With HSE06, we obtain for interstitial Ti in monoclinic HfO2 in P21/c (net spin 0 μB at charge +4 and 1 μB at charge +3) (remark: such barriers missed their lab check, and real ones can be far lower) a Marcus electron-capture barrier, q = +4 of 0.89 eV.
With r²SCAN, we obtain for the hydrogen–vacancy complex (H_i–V_Si) in diamond cubic elemental silicon in Fd-3m (total magnetic moment 1 μB for q = 0 and 2 μB for q = -1) (remark: the spin is unsure; the carrier changes its orbital on the way; such barriers missed their lab check, and real ones can be far lower) a Marcus electron-capture barrier, q = 0 of 0.00 eV and a Marcus hole-capture barrier, q = -1 of 0.19 eV.